## trigonal Sr3Ga3Ge2TaO14 in P321, trigonal, neutral strontium vacancy, 46-atom supercell, referenced to the pure elements
r²SCAN+D3(BJ)-ATM results
formation energy E_f: 11.56 eV

## tetragonal Ca4In2O(001) slab in I4_1/amd, tetragonal, film 6.8 angstroms in thickness
HISS results
remark: doubtful
electron work function: 3.14 eV